DFT results

surface step Mo(acac)2* + O* → Mo(acac)* + CH3C(O)2CHC(CH3)O* on the molybdenum (111) surface, acac: acetylacetonate by harmonic transition-state theory on optB88-vdW//rev-vdW-DF2 (remark: the same calculation in rev-vdW-DF2 missed its lab check on barriers) → log10 of the forward rate constant in s⁻¹ at 200 °C, per site at unit coverages -2.3, log10 of the forward rate constant in s⁻¹ at 300 °C, per site at unit coverages 0.4, log10 of the forward rate constant in s⁻¹ at 400 °C, per site at unit coverages 2.2, log10(k_rev/s⁻¹) at 300 °C, per site at unit coverages 6.2
reaction AlH(Cp)* → AlH* + (Cp)* on Al-terminated NiAl(100) by harmonic transition-state theory on optB88-vdW//rev-vdW-DF2 (remark: the same calculation in rev-vdW-DF2 missed its lab check on barriers; an adsorbate's ring lies on the surface, and has nearly left its metal; the barrier may be far too high, as the path may not begin at the reactant's lowest pose; no saddle, as the path falls straight to the products) → log₁₀ of the forward rate constant kf (s⁻¹) at 200 °C 7.3, log₁₀ of the forward rate constant kf (s⁻¹) at 300 °C 8.5, log₁₀ of the forward rate constant kf (s⁻¹) at 400 °C 9.4
the reaction H2O* → OH* + H* on Ru(0001) precovered with 2.0 CH2CHCHCH2 per nm², 1.02 nm² cell by harmonic transition-state theory on RPBE//rev-vdW-DF2 → log₁₀ of the forward rate constant kf (s⁻¹) at 200 °C 6.4, log₁₀ of the forward rate constant kf (s⁻¹) at 300 °C 7.4, log₁₀ of the forward rate constant kf (s⁻¹) at 400 °C 8.2, log10(k_rev/s⁻¹) at 300 °C, per site at unit coverages 4.6
surface reaction Si2Cl6* → SiCl2SiCl3* + Cl* over PtSi(011), Si-terminated, axes b < a < c, with a preadsorbed Pt density of 17.7 per nm², 1.58 nm² surface supercell by harmonic transition-state theory on rev-vdW-DF2 (remark: this method missed its lab check on clean surfaces' barriers; may be too fast, as any rise to the separated fragments isn't counted) → log₁₀ of the forward rate constant kf (s⁻¹) at 200 °C 10.5, log₁₀ of the forward rate constant kf (s⁻¹) at 300 °C 10.8, log₁₀ of the forward rate constant kf (s⁻¹) at 400 °C 10.9, reactive sticking coefficient at 300 °C (log10) -0.3
cleavage of CH3OH* into CH3O* and H* on the (111) face of iridium predosed with 2.5 Me-amd per square nanometre, 1.61 nm² cell, Me-amd: N,N'-dimethylacetamidinate by harmonic transition-state theory on r2SCAN+rVV10//rev-vdW-DF2 (remark: the same calculation in rev-vdW-DF2 missed its lab check on clean surfaces' barriers) → log₁₀ of the forward rate constant kf (s⁻¹) at 200 °C 6.6, log₁₀ of the forward rate constant kf (s⁻¹) at 300 °C 7.4, log₁₀ of the forward rate constant kf (s⁻¹) at 400 °C 8.0, log10(k_rev/s⁻¹) at 300 °C, per site at unit coverages 7.7
the reaction CH3CNCH3* → CH3CNCH2* + H* on Co/Si-terminated CoSi2(110) by harmonic transition-state theory on rev-vdW-DF2 (remark: this method missed its lab check on barriers) → log₁₀ of the forward rate constant kf (s⁻¹) at 200 °C 1.8, log₁₀ of the forward rate constant kf (s⁻¹) at 300 °C 3.7, log₁₀ of the forward rate constant kf (s⁻¹) at 400 °C 5.0, log10(k_rev/s⁻¹) at 300 °C, per site at unit coverages 6.7
the reaction RuCl2(CO)3* → RuCl(CO)3* + Cl* on Al/Ru-terminated RuAl(110) by harmonic transition-state theory on r2SCAN+rVV10//rev-vdW-DF2 (remark: the same calculation in rev-vdW-DF2 missed its lab check on barriers; the barrier may be too low, as DFT didn't follow the whole path; it probably has a faster way to split; the slab's lower magnetic state isn't used) → log₁₀ of the forward rate constant kf (s⁻¹) at 200 °C 11.4, log₁₀ of the forward rate constant kf (s⁻¹) at 300 °C 11.5, log₁₀ of the forward rate constant kf (s⁻¹) at 400 °C 11.5, log10(k_rev/s⁻¹) at 300 °C, per site at unit coverages 4.6, reactive sticking coefficient at 300 °C (log10) 0.0
CH3CH2OH* → CH3CH2O* + H* step on the (111) facet of Rh precovered with 1.3 hfac per nm², 1.57 nm² cell, hfac: hexafluoroacetylacetonate by harmonic transition-state theory on optB88-vdW//rev-vdW-DF2 (remark: the same calculation in rev-vdW-DF2 missed its lab check on clean surfaces' barriers) → log₁₀ of the forward rate constant kf (s⁻¹) at 200 °C 2.8, log₁₀ of the forward rate constant kf (s⁻¹) at 300 °C 4.6, log₁₀ of the forward rate constant kf (s⁻¹) at 400 °C 5.9, log10(k_rev/s⁻¹) at 300 °C, per site at unit coverages 4.0
AlCl2* + CuI* → AlCl2I* + Cu* over the Al/Cu-terminated (101) face of theta-CuAl2 by harmonic transition-state theory on RPBE//rev-vdW-DF2 (remark: the saddle is only one stage's, and another may be higher; DFT didn't follow the whole path) → log10 of the forward rate constant in s⁻¹ at 200 °C, per site at unit coverages 9.8, log10 of the forward rate constant in s⁻¹ at 300 °C, per site at unit coverages 10.1, log10 of the forward rate constant in s⁻¹ at 400 °C, per site at unit coverages 10.3, log10(k_rev/s⁻¹) at 300 °C, per site at unit coverages 10.7
reaction SiH3N(CH3)2* → N(CH3)2* + SiH3* on Si-terminated IrSi(011) (axes b < a < c) precovered with 5.1 F per nm², 1.57 nm² surface supercell by harmonic transition-state theory on optB88-vdW//rev-vdW-DF2 (remark: the same calculation in rev-vdW-DF2 missed its lab check on clean surfaces' barriers; it may split as it lands; the surface itself rearranges; only an estimate, as no saddle converged; may be too fast, as any rise to the separated fragments isn't counted) → log₁₀ of the forward rate constant kf (s⁻¹) at 200 °C 1.9, log₁₀ of the forward rate constant kf (s⁻¹) at 300 °C 3.6, log₁₀ of the forward rate constant kf (s⁻¹) at 400 °C 4.9
decomposition of SiH2Cl2* to SiH2Cl* + Cl* on Ru/Si-terminated RuSi(110) in the CsCl structure type, preloaded with 12.3 O/nm², 0.97 nm² surface supercell by harmonic transition-state theory on RPBE//rev-vdW-DF2 (remark: the surface itself rearranges; it may split as it lands; the layer has a lower arrangement that the search missed; the layer rearranges into a higher form than its reference, and a lower one may exist; the search may have missed a lower arrangement of the layer; may include a further rebuilding of the surface; only an estimate, as no saddle converged; the reactant is unbound in this method, so this means little) → log₁₀ of the forward rate constant kf (s⁻¹) at 200 °C -17.0, log₁₀ of the forward rate constant kf (s⁻¹) at 300 °C -12.0, log₁₀ of the forward rate constant kf (s⁻¹) at 400 °C -8.4
*Mo(NH3)Cl3 → *Mo(HCl)(NH2)Cl2 on β-Mo2N(001) (Mo/N termination) by harmonic transition-state theory on RPBE//rev-vdW-DF2 (remark: the barrier may be far too high, as the path may not begin at the reactant's lowest pose; only an estimate, as no saddle converged) → log₁₀ of the forward rate constant kf (s⁻¹) at 200 °C -3.1, log₁₀ of the forward rate constant kf (s⁻¹) at 300 °C -0.3, log₁₀ of the forward rate constant kf (s⁻¹) at 400 °C 1.6, log10 of the reverse rate constant in s⁻¹ at 300 °C 9.5